| Crystal | Space group | System | Functional | Remark | Maximum binding energy among the configurations examined (attraction positive) [eV] |
|---|---|---|---|---|---|
| Cu | Fm-3m | Mg-F pair (Mg on Cu's site and F on Cu's site), 108-site supercell | DFT-r2SCAN | this method missed its lab check on indium's pairs in Cu and Ag | 0.751 |